Computed values

At the r2SCAN ΔSCF on r2SCAN+rVV10 geometries level, a surface Al atom (bonded to 6 Ni and 2 Al, and to O of the adsorbate; 0.2 Å above the adsorbate-free surface's top heavy atom) beside intact adsorbed MeOH on bare, unpassivated (110) NiAl (adsorption density 1.08 nm⁻²) (remark: its lab check passed, but had no case like this) shows an E_B(Al 2p3/2) − E_B(substrate Al 2p3/2) of 0.41 eV, an Al 2p3/2 XPS shift due to initial-state effects, measured from the substrate's own peak of 0.51 eV and a screening component of the substrate-referenced aluminum 2p3/2 binding-energy shift of -0.10 eV.
At the ωB97M-V/SMD//B3LYP-D4 with no outer waters level, the aqueous conversion of [Cd(C3H4N2)(H2O)5]²⁺ (octahedral, singlet, ligand bound by 1 ring N, protonated at ring N) to [Cd(C3H4N2)(H2O)4]²⁺ (trigonal bipyramidal, singlet, ligand bound by 1 ring N, protonated at ring N) (balanced by liquid water; ligand, in any protonation state: imidazole) (remark: not checked against measurements) shows a standard free energy change ΔG° at 25 °C of 12.0 kJ mol⁻¹.
At the harmonic transition-state theory on rev-vdW-DF2 level, Al–CH3CH(CH2)CH3 bond cleavage, Al(CH3CH(CH2)CH3)* → Al* + CH3CH(CH2)CH3*, on Al/Sc-terminated Al3Sc (111) (remark: this method missed its lab check on barriers) shows a log10 k_fwd (s⁻¹) at 200 °C of 0.8, a log10 k_fwd (s⁻¹) at 300 °C of 3.0, a log10 k_fwd (s⁻¹) at 400 °C of 4.5 and a log10(k_rev/s⁻¹) at 300 °C, per site at unit coverages of 5.6.
At the rev-vdW-DF2 level, the reaction cyclo[CH2CH2CH2CH2CHCH]* → cyclo[CH2CH2CH2CHCHCH]* + H* on Si-terminated C49-TiSi2(021) (axes a < c < b) shows a d(C–H) at the transition state for the bond being cleaved of 1.41 Å, a transition-state imaginary-mode wavenumber with immobile slab atoms, sign dropped of 900 1/cm, a net QTAIM charge on the adsorbate in the transition state of -0.58 e and a zero-point energy correction to the forward activation energy of -0.19 eV.
At the HSE06 on r2SCAN+rVV10 geometries level, AlN:Gd (33.3 cat%), layered hexagonal structure with the layers fixed flat (pinned to the wurtzite polymorph's (0001) surface mesh, biaxial in-plane strain of +1%, cation disorder from a single Al32Gd16N48 SQS) (remark: this method missed its lab check; 4f levels left out) shows a calculated VBM–CBM gap (counting any defect levels) of 2.51 eV.
At the DD-RSH-CAM level, Zr-site Re in monoclinic ZrO2 (P2_1/c, no. 14) shows a Re–O nearest-neighbour bond length for charge +3 of 1.76 Å, a displacement of Re from the lattice site in charge state +3 of 0.06 Å, a Re–O nearest-neighbour bond length for charge +2 of 1.83 Å, a displacement of Re from the lattice site in charge state +2 of 0.05 Å, a Re–O nearest-neighbour bond length for charge +1 of 1.94 Å and a displacement of Re from the lattice site in charge state +1 of 0.04 Å.
According to HSE06-D3(BJ)//r2SCAN+rVV10, the etch step CHF3(g) → CHF (on 1 N) + 2 F (each on 1 Si), with the surface's Si-N parted (CHF3 breaking its C-F bond) on bare β-Si3N4(0001) (1.50 nm² cell) (remark: the surface is metastable, as it has a lower form) has a calculated gap between the highest occupied and lowest unoccupied levels of the thin slab before reaction, including surface states of 3.77 eV, a highest occupied orbital energy of the initial slab on the absolute vacuum scale of -6.76 eV, a vacuum-aligned LUMO level of the starting slab of -2.99 eV, a calculated thin-slab bandgap (transition state, surface states included) of 1.32 eV and a calculated thin-slab energy gap with the products still on the surface, taking surface states into account of 2.72 eV.
At the rev-vdW-DF2 level, CH on γ-phase TiAl(110) with Al termination (1.37 nm² surface supercell) (remark: the surface itself rearranges) shows an eΦ at an adsorbate coverage of 8.8 per nm² of 3.54 eV.
At the r²SCAN level, a Zn atom (bonded to 4 O; 3.16 Å from the defect) at an O vacancy holding one H (charge -1; as H on metal; the missing O was bonded to 1 In, 1 Ga and 1 Zn; nearest metals Ga at 1.6 Å, In at 2.2 Å, Zn at 2.9 Å, In at 3.3 Å and In at 3.5 Å) in amorphous phase of In-Ga-Zn-O with 5:1:6 cation stoichiometry (remark: not checked against measurements; a learned potential made the glass; it may ionize in a larger cell; metals trap two of the electrons, and in HSE06 such forms are almost never as stable as charge +1; without the cell's charged background, about 0.2 eV higher per unit of positive charge; with the core hole its sign may differ) shows a Zn 1s XPS binding energy shift (initial-state approximation) referenced to the mean of all Zn sites in the defect-free film of -0.21 eV and a change in the atom's initial-state Zn 1s binding energy on introducing the defect of -0.40 eV.
At the r2SCAN on r2SCAN+rVV10 geometries level, a C atom (in C6H18HfN3; bonded to 3 H and N; one of 2 alike) of the adsorbed product of the step O-Hf(NEtMe)3* + NH3 → O-Hf(NH2)(NEtMe)2* + HNEtMe (earlier: Hf(NEtMe)4 binds at O-H and loses NEtMe as HNEtMe) on α-cristobalite SiO2(101) surface with 4.9 single silanol groups per nm² (adsorption density 0.61 nm⁻²) (remark: the product may have lower forms) shows an initial-state Bader charge of C (no core hole) of 0.38 e, a final-state partial charge on C from Bader analysis, including the charge of the core hole of -0.74 e, a Bader electrons gained by the adsorbate upon core-hole creation (overestimates the charge transfer) of 0.09 and a CLS_max − CLS_min for C 1s over like atoms (initial state) of 0.32 eV.
At the binary-encounter-Bethe (BEB) theory on Hartree-Fock orbitals with an ωB97M-V threshold level, gaseous ZnCl(OtBu) (name: (tert-butoxo)chlorozinc) (remark: not checked against measurements) shows a Maxwellian electron-impact ionization rate coefficient at T_e = 2 eV of 2.5e-16 m³/s, a Maxwellian electron-impact ionization rate coefficient at T_e = 3 eV of 2.4e-15 m³/s, a Maxwellian electron-impact ionization rate coefficient at T_e = 5 eV of 1.8e-14 m³/s and a Maxwellian electron-impact ionization rate coefficient at T_e = 10 eV of 1.1e-13 m³/s.
According to HSE, interstitial O in rutile SnO2 (P42/mnm) (in its lowest form at each charge) (remark: not checked against measurements) has a relaxation volume ΔV_rel of the 0 charge state of 6.1 Å3, a biaxial strain coefficient of the formation energy, (001) plane, tensile strain positive, charge state q = 0 of -53 meV/% and a formation energy change per unit tensile strain under [100] uniaxial stress, defect charge 0 of -11 meV/%.
At the LC-ωPBE-D3(BJ)/SMD//B3LYP-D4 level, Si–N bond cleavage in Si(OH)3-NH2 (a silicon nitride cluster model) by OH⁻ with N(CH3)4⁺ in aqueous solution (1 M pre-complexed etchant, +3 explicit H2O, associative route) (remark: this method missed its lab check) shows a Gibbs free energy of the reactant complex relative to the separated reactants at 25 °C of -7.1 kJ mol⁻¹, a relative Gibbs energy of TS1 (Si-O formation, 25 °C, separated reactants taken as zero) of 42.9 kJ mol⁻¹, a G_rel of the 1st intermediate (adduct, T = 25 °C, referenced to separated reactants) of 22.4 kJ mol⁻¹, a TS2 free energy referenced to the free reactants (H-transfer step, T = 25 °C) of 27.4 kJ mol⁻¹, a G_rel of intermediate 2 (adduct, 25 °C, reference: reactants at infinite separation) of 2.3 kJ mol⁻¹ and a ΔG(separated reactants → adduct IM3) at 25 °C of -6.4 kJ mol⁻¹.
At the r2SCAN+rVV10 level, antipolar Pbca-ZrO2 with 6.25% of the host cations replaced by germanium (in-plane lattice fixed to the polar phase's (001) plane at -2% biaxial strain, most stable orientation of this phase, one Zr30Ge2O64 special quasirandom structure) (remark: not checked against measurements) shows a calculated VBM–CBM gap (counting any defect levels) of 3.88 eV.
At the rev-vdW-DF2 level, CoCp(CO)2 adsorbed on bare Mo(110) (coverage 0.89 per nm², intact) shows a shortest bond from adsorbate C to surface Mo of 2.10 Å.
At the optB88-vdW//r2SCAN+rVV10 level, the reaction O-[C4H12NSi]* + HfI4 → O-HfI3* + [C4H12NSi]I at a full inhibitor layer of bis(dimethylamino)dimethylsilane (bound by SiMe2(NMe2)2 + H* → SiC4H12N* + C2H7N; 1.7 per nm²) on a-HfO2 (6.7 OH/nm²) (1.19 nm² surface unit cell) (remark: not checked against measurements; one patch of a glass that a learned potential made) shows a reaction energy with the products still adsorbed, referenced to the separated reactants of -0.40 eV and a reaction energy from the separated reactants to the separated products of 0.01 eV.